Simulation summary

Within dielectric-dependent range-separated hybrid r2SCAN, a vacancy of Mo beside a vacancy of Se in free-standing monolayer 2H-MoSe2 (remark: such values missed their lab check) is found to have a (-/2-) charge transition level above the VBM of 2.20 eV, a (-/2-) charge transition level below the CBM of 0.24 eV and an ε(-1/-2) vs. vacuum of -3.79 eV.

Within DFT-PBEsol, diffusion of the interstitial N along the Σ3 (112)[1-10] symmetric tilt grain boundary in CsCl-type NiAl (remark: not checked against measurements) is found to have a migration energy along [1-10] of 0.66 eV, a migration energy along [11-1] of 1.18 eV, a lowest-direction migration energy relative to bulk of 0.15 eV and a migration barrier in the easiest direction minus the bulk's, plus the segregation energy of -0.50 eV.

Within r2SCAN with a full core hole, an O atom (of a hydroxyl; neighbours In at 2.17 Å (which has 5 O), In at 2.24 Å (6 O), In at 2.33 Å (6 O); H at 0.977 Å; 0.98 Å from the defect) at interstitial H (charge +1; as a hydroxyl; nearest metals In at 2.5 Å, In at 2.6 Å, In at 2.8 Å, Ga at 3.1 Å and In at 3.1 Å) in amorphous InGaZnO_x (In/Ga/Zn molar ratio 4/1/1) (1 eV broadening, energy scale calibrated to ZnO's measured peak) (remark: such values missed their lab check; a learned potential made the glass) is found to have an O K-edge absorption onset at a cross section of 0.25 Mb of 533.65 eV, a centroid energy of the O K-edge absorption spectrum between 528 and 548 eV of 538.94 eV, a X-ray absorption peak energy E$_p$ (O K edge, 1st of 2 peaks) of 536.4 eV and an energy of the 2nd of 2 peaks in the O K-edge XANES of 538.8 eV.

Within PBEsol ΔSCF on r2SCAN geometries, $\mathrm{Pt_{Si}}$–$\mathrm{V_{Si}}$ in diamond cubic silicon (charge -2, atom: Si with 4 Si at 2.34 to 2.37 Å, 3.8 Å from the defect) (remark: such values missed their lab check; one k-point can split like atoms by about 0.3 eV; the frozen core may make Si's shifts 10 to 20% too large) is found to have a Si 2p core-level binding energy shift from the defect-free crystal of -0.66 eV.

the gas-phase reaction Li(dmap) + H2O → Li(OH) + Hdmap (dmap: 1-dimethylamino-2-propoxo) was studied in transition-state theory on ωB97M-V//PBE0-D3(BJ) (remark: not checked against measurements; the saddle lies below the separated products; the reactants first form a complex; the barrier from the reactants' complex may be much higher), where its log10 of the pseudo-first-order rate constant in s⁻¹ at 100 Pa of co-reactant and 200 °C equals 3.0, its log10 of the pseudo-first-order rate constant in s⁻¹ at 100 Pa of co-reactant and 300 °C equals 3.7 and its log10 of the pseudo-first-order rate constant in s⁻¹ at 100 Pa of co-reactant and 400 °C equals 4.2.

The reaction O-H* + Ge2H6 → O-GeH2(GeH3)* + H2 on methylated a-SiO$_2$ (SiOCH model) with 2.8 Si-CH$_3$ and 1.4 OH per nm² (1.45 nm² cell) was studied in ωB97M-V//r2SCAN+rVV10 with a CCSD(T) cluster correction (remark: r2SCAN+rVV10 missed its lab check on barriers; one patch of a glass that a learned potential made; the slab may have a lower form), where its E$_{TS}$ − E(separated reactants) equals 1.79 eV.

Within DFT-HSE06, Rh on Zr's site in monoclinic ZrO2 in P21/c (net spin 1 μB at charge -2 and 0 μB at charge -3) (remark: one charge is never the lowest (negative U); such values missed their lab check) is found to have a Franck–Condon shift d$_{FC}$ in charge state -2, from the geometry of charge state -3 of 0.91 eV, a Huang–Rhys factor S for relaxation in charge state -2 from the geometry of charge state -3 of 24, an effective vibrational energy ħΩ of the charge -2 state along the -2/-3 configuration coordinate of 31 meV, a Franck–Condon shift d$_{FC}$ in charge state -3, from the geometry of charge state -2 of 0.88 eV, a Huang–Rhys factor S for relaxation in charge state -3 from the geometry of charge state -2 of 23 and an effective vibrational energy ħΩ of the charge -3 state along the -2/-3 configuration coordinate of 31 meV.

CaF$_2$ (calcium fluoride) in Fm-3m (fluorite-type structure, in tension along [100], other stresses relaxed) was studied in DFT-r2SCAN (remark: past the first instability in r2SCAN), where its spacing of the F-F neighbours stretched most by the load at 27.5% strain in tension equals 3.465 Å, its spacing of the F-F neighbours stretched most by the load at 30% strain in tension equals 3.533 Å, its spacing of the F-F neighbours stretched most by the load at 32.5% strain in tension equals 3.601 Å, its spacing of the F-F neighbours stretched most by the load at 35% strain in tension equals 3.669 Å, its spacing of the F-F neighbours stretched most by the load at 37.5% strain in tension equals 3.737 Å and its spacing of the F-F neighbours stretched most by the load at 40% strain in tension equals 3.804 Å.

Si dangling bond with two Si and one O back bonds near the Si(001)/HfO$_2$ interface (0.4 Å into the Si from interface 1, the upper (001) face of Si against HfO2, total charge 0, reaction: Si• + HF → Si-F + H) was studied in HISS (remark: one path at one site in one model; the released atom ends up bonded, not free; an end point may not be fully relaxed; not checked against measurements), where its final-state energy relative to the isolated neutral dangling bond and gas-phase HF equals -0.91 eV and its energy of the separated products relative to the separated reactants equals -0.27 eV.

Al(C$_2$H$_5$)Br on the γ-TiAl(110) surface terminated by Al was studied in optB88-vdW//rev-vdW-DF2 (remark: the same calculation in rev-vdW-DF2 missed its lab check), where its formation energy ΔE$_f$ with respect to solid aluminum and gaseous HBr, CH$_4$ and H$_2$ equals -1.26 eV.

Within ωB97M-V/C-PCM//B3LYP-D4, H$_3$PO$_4$-assisted hydrolysis of the Si-O bond in SiF$_3$-OB(OH)$_2$ (a borosilicate glass cluster model) in aqueous solution (3 further explicit waters, etchant at 1 mol/L, associative path) (remark: this method missed its lab check) is found to have a ΔG of the reactant complex vs. separated reactants (25 °C) of 22.0 kJ/mol, a free energy of the Si–O bond-forming transition state TS1 relative to the isolated reactants at 25 °C of 37.3 kJ/mol, a G(first intermediate, adduct) − G(separated reactants) at 25 °C of 27.0 kJ/mol, a G$_{rel}$ of intermediate 2 (adduct, 25 °C, reference: reactants at infinite separation) of 12.7 kJ/mol, a Gibbs free energy of the third intermediate (adduct) relative to the separated reactants at 25 °C of 56.6 kJ/mol and a ΔG(isolated reactants → Si–O cleavage TS4) at 25 °C of 57.7 kJ/mol.

Within DFT-HSE06, ScOsB$_2$ in Pnma (r2SCAN structure, axes b < a < c) is found to have a Sharvin conductance per unit area through the (111) plane of 0.199 ×10¹⁵ S/m².

a free-standing (100) film of 8 cation layers cut from tetragonal (P42/nmc) HfO2 (indexed on a 3.6 × 3.6 × 5.2 Å cell, with 1 × (O replaced by NH) on each face per 37 Å² cell) was studied in LDA on r2SCAN+rVV10 geometries (remark: not checked against measurements; the film left that phase as it relaxed, and what it became depends on the search; sensitive to the arrangement of H), where its absolute electrostatic potential energy difference between the vacuum regions on either side of the slab equals 0.00 eV.

Al(CH$_3$)$_3$I(ads) → Al(CH$_3$)$_3$(ads) + I(ads) on the Mo(110) surface was studied in harmonic transition-state theory on r2SCAN+rVV10//rev-vdW-DF2 (remark: the same calculation in rev-vdW-DF2 missed its lab check on barriers; further bonds break past the saddle), where its log10 of the reverse rate constant in s⁻¹ at 300 °C, per site at unit coverages equals 2.4.

Anti-site disordering in Pd$_2$Si (palladium silicide) in P-62m (long-range order parameter 0.90, where 1 is ordered and 0 random, atoms at rest, averaged over directions) was studied in PBEsol + Kubo-Greenwood (remark: not checked against measurements; part may come from the host's own distortion; a cell changed shape, which a film might not allow), where its residual (zero-temperature) resistivity equals 94.2 μΩ cm.

solid Hf(C5H5)2(CH3Se)2 (CH3Se has SMILES C[Se-]) (molecular crystal, space group P41212, 4 formula units per primitive cell) was studied in r2SCAN+rVV10//rev-vdW-DF2 (remark: the same calculation in rev-vdW-DF2 missed its lab check on differences between like compounds; melting and decomposition are ignored), where its decimal logarithm of the saturated vapour pressure in Pa at 25 °C equals -5.9, its decimal logarithm of the saturated vapour pressure in Pa at 150 °C equals 0.5, its decimal logarithm of the saturated vapour pressure in Pa at 200 °C equals 2.1, its decimal logarithm of the saturated vapour pressure in Pa at 250 °C equals 3.3 and its solid–vapour equilibrium temperature at 1 Torr equals 475 K.

Within r2SCAN+rVV10, Ce-substituted Pca2₁ ZrO$_2$, 6.25% of cation sites (clamped to the polar phase's (111) plane at +3% biaxial strain, in its own lowest orientation, one quasi-random Zr30Ce2O64 cell) (remark: not checked against measurements) is found to have a calculated band gap (counting any defect levels) of 2.31 eV.

Within RPBE//r2SCAN+rVV10, the reaction benzotriazole → C6H4N3* + H* (by C-H scission) on Cu (111), bare (0.88 nm² cell) (remark: not checked against measurements) is found to have an energy of the adsorbed products relative to the separated reactants of 1.04 eV.

Within optB88-vdW//rev-vdW-DF2, the elementary step Al(CH$_2$CHCH$_2$)(CH$_3$)$_2$* → Al(CH$_2$CHCH$_2$)(CH$_3$)* + CH$_3$* on IrAl(110) with mixed Al/Ir termination (remark: the same calculation in rev-vdW-DF2 missed its lab check; close to its periodic image, so may depend on the cell's size) is found to have an energy barrier for the surface reaction from the adsorbed initial state of 0.41 eV and an apparent activation barrier, referenced to the gas-phase reactant of -2.24 eV.

Within DFT-r2SCAN, nitrogen incorporated in place of oxygen in an amorphous In-Ga-O network (In-to-Ga ratio of 1 to 5) (at an O site originally bonded to Ga at 1.87 Å, Ga at 1.89 Å, In at 2.13 Å) (remark: a learned potential made the glass; not checked against measurements, and a related check on crystals missed; a single hole may be bound too weakly; one site in one model) is found to have a (+/0) charge transition level below the CBM of 1.01 eV, a (0/-) charge transition level below the CBM of 0.93 eV, a (+/0) charge transition level above the VBM of 0.91 eV and a (0/-) charge transition level above the VBM of 0.99 eV.

a Si dangling bond (backed by one Ge, one O and one Si) near the interface of HfO2/SiO2 on Si0.75Ge0.25(001) strained to Si (0.6 Å into the Si0.75Ge0.25 from interface 1, the upper (001) face of Si0.75Ge0.25 against SiO2, total charge 0, reaction: Si• + HCl → Si-Cl + H) was studied in RPBE (remark: one path at one site in one model; the released atom ends up bonded, not free; an end point may not be fully relaxed; not checked against measurements), where its energy of the separated products relative to the separated reactants equals 1.35 eV.

Ca/1H-MoS$_2$ monolayer with one upper-face S monovacancy (one Ca atom, no substrate) (at the transition state for passing through) was studied in r2SCAN+rVV10 (remark: an electronic state is unsure), where its vertical displacement from the sheet midplane, upward positive equals -0.77 Å, its net atomic charge of Ca from Bader analysis equals 1.29 e, its local magnetic moment on the Ca atom from Hirshfeld partitioning equals 0.14 Bohr magnetons, its total magnetic moment equals 2 Bohr magnetons, its d$_{min}$(Ca–S) equals 2.48 Å and its d$_{min}$(Ca–Mo) equals 2.81 Å.

a threefold-coordinated Ga atom with one dangling bond and three N neighbours, near the interface between SiO$_2$ and the polar faces of Al$_{0.25}$Ga$_{0.75}$N (0.6 Å into the Al0.25Ga0.75N from interface 1, the metal face, (0001), of Al0.25Ga0.75N against SiO2, total charge 0, reaction: Ga• + H2 → Ga-H + H) was studied in DFT-r2SCAN (remark: one path at one site in one model; the H2 is bound to the site; the released atom ends up bonded, not free; only H's modes are counted; not checked against measurements), where its ZPE(TS) − ZPE(initial state), H isotope equals -0.167 eV, its ZPE(TS) − ZPE(initial state), D isotope equals -0.118 eV, its ZPVE correction to the reverse reaction barrier with H equals -0.218 eV, its ΔE$_{ZPE}$,rev (D) equals -0.154 eV, its ΔZPE of reaction for H equals 0.051 eV and its ZPE(final state) − ZPE(initial state), D isotope equals 0.036 eV.

$\mathrm{V_{Al}}$ in theta-aluminium oxide (charge -1, spin 1, on the Al site with 4 O at a mean 1.77 Å, about C2h symmetry, nucleus: Al with 6 O at 1.85 to 2.02 Å, 1.89 Å from the atom with the most spin, mean of 4 alike) was studied in DFT-HSE06, where its ²⁷Al C$_Q$ equals 3.41 MHz, its quadrupolar asymmetry parameter η$_Q$ equals 0.20, its site spin magnetisation (Voronoi-cell integration) equals -0.005 electrons, its s-orbital spin population in the atom's PAW sphere equals -0.003 electrons and its atomic p spin population ρ$_p$ (PAW sphere) equals -0.005 electrons.

Within r2SCAN+rVV10, the reaction Zn (adatom) + Al (top layer) → Zn (top layer) + Al (adatom) (incorporation of an adatom) on unpassivated clean AlN(11-20) surface (1.07 nm² cell) is found to have an average distance from the Zn adatom to its bonded host neighbors of 2.55 Å and a mean zinc–host bond length with zinc in the outermost layer of 2.21 Å.

a near-interfacial In DB backed by one O and two P in the Al$_2$O$_3$/InP(001) heterostructure (In-terminated substrate) (0.5 Å into the InP from interface 1, the upper cation-terminated (001) face of InP against Al2O3, total charge +1, reaction: In-H + H in a bond of the channel → bare In + H2) was studied in DFT-r2SCAN (remark: one path at one site in one model; the bonds that change differ from those named; an end point may not be fully relaxed; the path dips below its start; not checked against measurements), where its E$_{TS}$ − E$_{IS}$ equals 1.16 eV and its ΔE$_{rxn}$ equals 0.06 eV.

the Σ61 (954)[-111] symmetric tilt grain boundary in fcc Rh was studied in DFT-r2SCAN, where its smallest distance between two Rh atoms equals 2.49 Å.

Within ωB97X-D3(BJ), gaseous VH4 (name: vanadium tetrahydride) is found to have a zero-point energy of 0.599 eV, a lowest harmonic vibrational frequency of 25 1/cm and a maximum harmonic vibrational wavenumber of 1905 1/cm.

Within PBEsol on rescaled r2SCAN geometries, $\mathrm{O_{i}}$ in Mo$_3$Al in Pm-3n (most stable site, O taken from H2O with release of H2) (remark: not checked against measurements) is found to have a dissolution energy neglecting zero-point vibrations of 2.58 eV and a solution energy including r2SCAN zero-point energy of 2.39 eV.

A vacancy on O's site in ZnInGaO4 in R3m (ordered model, (1 Ga + 3 Zn)-coordinated O site, neutral, 1e20 defects/cm³) was studied in HSE06 (partly with r2SCAN force constants) + T-matrix and Boltzmann transport (remark: the same calculation in r2SCAN missed its lab check; the real, disordered material conducts heat much less well; a lower structure may have been missed; this charge state may not be the stable one), where its mean defect scattering rate of 0.5 THz phonons equals 0.049 ns⁻¹, its mean defect scattering rate of 1 THz phonons equals 0.83 ns⁻¹, its mean defect scattering rate of 1.5 THz phonons equals 5.4 ns⁻¹, its mean defect scattering rate of 2 THz phonons equals 46 ns⁻¹, its mean defect scattering rate of 3 THz phonons equals 63 ns⁻¹ and its mean defect scattering rate of 4 THz phonons equals 74 ns⁻¹.

Within DFT-r2SCAN, an isolated [111] nanowire with a diameter of 0.46 nm, made of Al$_3$Sc (scandium trialuminide) in Pm-3m (7 atoms per repeat, as Al5Sc2, 300 K, current along the wire) (remark: not checked against measurements; partly reconstructed from the ideal cut; magnetic here, unlike the bulk, perhaps spuriously; its moments gain little, and may vanish with more k-points; a lower magnetic state may have been missed) is found to have a ballistic conductance for a Fermi level shift of -0.2 eV of 1.00 G₀, a ballistic conductance for a Fermi level shift of -0.1 eV of 1.04 G₀, a ballistic conductance for a Fermi level shift of +0.1 eV of 1.59 G₀ and a ballistic conductance for a Fermi level shift of +0.2 eV of 1.86 G₀.

Within scalar-relativistic ωB97M-V, a free pair of neutral magnesium and rhenium atoms (lowest electronic state found, relative to the separate atoms) (remark: not checked against measurements) is found to have an interaction energy at a separation of 0.6 Å of 715.5 eV, an interaction energy at a separation of 0.7 Å of 418.8 eV and an interaction energy at a separation of 0.8 Å of 261.4 eV.